Cs1 H1 Sn1 in No. 11 was studied in r2SCAN+rVV10, where its electrons per atom (filled shells, Cs 5p) equals 6.0, its band centre from the valence band top (filled shells, Cs 5p) equals -9.68 eV, its electrons per atom (filled shells, Sn 5s) equals 1.6, its band centre from the valence band top (filled shells, Sn 5s) equals -6.52 eV, its electrons per atom (filled shells, Sn 5p) equals 2.9 and its band centre from the valence band top (filled shells, Sn 5p) equals -1.87 eV.
Am2Ti2O7 in Cmc21 was studied in r²SCAN, where its electrons per atom (filled shells, Am 6d) equals 1.1, its band centre from the valence band top (filled shells, Am 6d) equals -4.97 eV, its electrons per atom (filled shells, Am 5f) equals 6.2, its band centre from the valence band top (filled shells, Am 5f) equals -0.94 eV, its electrons per atom (filled shells, Ti 3d) equals 2.0 and its band centre from the valence band top (filled shells, Ti 3d) equals -5.06 eV.
Within r2SCAN+rVV10, P1 S2 Se3 Sn6 in No. 12 is found to have an electrons per atom (filled shells, Sn 5s) of 1.8, a band centre from the Fermi level (filled shells, Sn 5s) of -6.05 eV, an electrons per atom (filled shells, Sn 5p) of 1.8, an electrons per atom (filled shells, P 3p) of 3.8, a band centre from the Fermi level (filled shells, P 3p) of -3.36 eV and an electrons per atom (filled shells, Se 4p) of 4.5.
Cs3Ce2SnS6 in C2/m was studied in r2SCAN+rVV10, where its electrons per atom (filled shells, Cs 5p) equals 6.0, its band centre from the Fermi level (filled shells, Cs 5p) equals -9.00 eV, its electrons per atom (filled shells, Ce 5d) equals 2.0, its electrons per atom (filled shells, Ce 4f) equals 1.1, its band centre from the Fermi level (filled shells, Ce 4f) equals -0.79 eV and its electrons per atom (filled shells, Sn 5s) equals 1.9.
Sc3Ag9Zn2 in Immm was studied in r²SCAN, where its electrons per atom (filled shells, Sc 3d) equals 1.8, its band centre from the Fermi level (filled shells, Sc 3d) equals -1.82 eV, its electrons per atom (filled shells, Ag 4d) equals 9.8, its band centre from the Fermi level (filled shells, Ag 4d) equals -5.17 eV, its electrons per atom (filled shells, Zn 3d) equals 10 and its band centre from the Fermi level (filled shells, Zn 3d) equals -7.56 eV.
Al10 Mg1 O16 in No. 160 was studied in r²SCAN, where its electrons per atom (filled shells, Al 3p) equals 0.7, its band centre from the valence band top (filled shells, Al 3p) equals -3.98 eV, its electrons per atom (filled shells, O 2p) equals 5.2 and its band centre from the valence band top (filled shells, O 2p) equals -2.87 eV.
Ir9 Pd1 W2 in No. 123 was studied in r²SCAN, where its electrons per atom (filled shells, W 5d) equals 4.8, its band centre from the Fermi level (filled shells, W 5d) equals -4.05 eV, its electrons per atom (filled shells, Ir 5d) equals 7.8, its band centre from the Fermi level (filled shells, Ir 5d) equals -3.75 eV, its electrons per atom (filled shells, Pd 4d) equals 9.2 and its band centre from the Fermi level (filled shells, Pd 4d) equals -3.44 eV.
NaCa2ScTe4 in P2/m was studied in r2SCAN+rVV10, where its electrons per atom (filled shells, Sc 3d) equals 1.6, its band centre from the valence band top (filled shells, Sc 3d) equals -2.29 eV, its electrons per atom (filled shells, Te 5s) equals 1.8, its band centre from the valence band top (filled shells, Te 5s) equals -10.48 eV, its electrons per atom (filled shells, Te 5p) equals 5.1 and its band centre from the valence band top (filled shells, Te 5p) equals -2.03 eV.
Bi1 Rh4 Sb12 in No. 204 was studied in r²SCAN, where its electrons per atom (filled shells, Rh 4d) equals 8.4, its band centre from the Fermi level (filled shells, Rh 4d) equals -3.00 eV, its electrons per atom (filled shells, Bi 6s) equals 1.9, its band centre from the Fermi level (filled shells, Bi 6s) equals -10.97 eV, its electrons per atom (filled shells, Bi 6p) equals 2.9 and its band centre from the Fermi level (filled shells, Bi 6p) equals -2.57 eV.
Ti5AlGe3 in P63/mcm was studied in r²SCAN, where its electrons per atom (filled shells, Al 3p) equals 2.2 and its band centre from the Fermi level (filled shells, Al 3p) equals -3.53 eV.
Within r2SCAN+rVV10, Pu1 Rb4 Se8 Y3 in No. 166 is found to have an electrons per atom (filled shells, Rb 4p) of 6.0, a band centre from the valence band top (filled shells, Rb 4p) of -11.34 eV, an electrons per atom (filled shells, Y 4d) of 1.7, an electrons per atom (filled shells, Pu 6d) of 2.0, an electrons per atom (filled shells, Pu 5f) of 5.3 and a band centre from the valence band top (filled shells, Pu 5f) of -0.58 eV.
As1 Bi1 Ni1 O5 in No. 2 was studied in r2SCAN+U, where its electrons per atom (filled shells, As 4s) equals 0.5, its band centre from the valence band top (filled shells, As 4s) equals -8.82 eV, its electrons per atom (filled shells, As 4p) equals 1.2, its band centre from the valence band top (filled shells, As 4p) equals -5.09 eV, its electrons per atom (filled shells, O 2p) equals 5.0 and its band centre from the valence band top (filled shells, O 2p) equals -2.84 eV.
Within r²SCAN, Ge1 Ir2 Si1 Sr1 in No. 107 is found to have an electrons per atom (filled shells, Ir 5d) of 8.2, a band centre from the Fermi level (filled shells, Ir 5d) of -3.43 eV, an electrons per atom (filled shells, Ge 4s) of 1.5, a band centre from the Fermi level (filled shells, Ge 4s) of -9.41 eV, an electrons per atom (filled shells, Ge 4p) of 3.0 and a band centre from the Fermi level (filled shells, Ge 4p) of -3.96 eV.
Within r2SCAN+rVV10, Ge2 Ni11 Se4 in No. 99 is found to have an electrons per atom (filled shells, Ni 3d) of 8.9, a band centre from the Fermi level (filled shells, Ni 3d) of -2.22 eV, an electrons per atom (filled shells, Ge 4s) of 1.5, a band centre from the Fermi level (filled shells, Ge 4s) of -10.31 eV, an electrons per atom (filled shells, Ge 4p) of 3.1 and a band centre from the Fermi level (filled shells, Ge 4p) of -5.16 eV.
Bi6 Ga2 Sr5 in No. 55 was studied in r2SCAN+rVV10, where its electrons per atom (filled shells, Ga 4s) equals 1.3, its band centre from the Fermi level (filled shells, Ga 4s) equals -6.47 eV, its electrons per atom (filled shells, Ga 4p) equals 2.1, its electrons per atom (filled shells, Bi 6s) equals 1.8, its band centre from the Fermi level (filled shells, Bi 6s) equals -10.76 eV and its electrons per atom (filled shells, Bi 6p) equals 4.2.
Bi1 Ga4 Pd15 in No. 123 was studied in r²SCAN, where its electrons per atom (filled shells, Pd 4d) equals 9.3, its band centre from the Fermi level (filled shells, Pd 4d) equals -2.69 eV, its electrons per atom (filled shells, Ga 4s) equals 1.2, its band centre from the Fermi level (filled shells, Ga 4s) equals -6.44 eV, its electrons per atom (filled shells, Ga 4p) equals 1.9 and its band centre from the Fermi level (filled shells, Ga 4p) equals -3.82 eV.